formula, space group, case, theory, remark, electronic density of states near the Fermi level (within about 0.4 eV) [states/eV per atom]
HfZrCN, P-6m2, 4 + 4 superlattice, DFT (PBE), -, 0.242
HfGe, P63/mmc, -, SCAN, -, 0.306
Al4NiRhRuCu, Pmm2, (1+1) SL, WC, -, 0.429
TiNbBa2O6, P4/mmm, -, DFT (r2SCAN), -, 0.202
Na6ZnAlSn, Cm, 1 + 1 superlattice, DFT (PBE), -, 0.354
WNbHf2O8, P1, (1+1) SL, DFT (r2SCAN), doubtful, 0.340
ordered CdTe0.5Se0.5, C2/m, -, DFT (PBE), doubtful, 0.205
TiTa3, Cmmm, -, DFT (PBE), -, 1.549